DFT results

With r2SCAN+rVV10, we obtain for the reaction SiH2(g) + H* → SiH3* (insertion in a surface bond) at a surface Si atom on H-covered Si(001)-2×1, strained by −1.5% in its plane (2.29 nm² slab cell) (remark: a structure isn't fully relaxed) a ZPE contribution to the overall reaction energy, from the separated reactants to the product of 0.15 eV.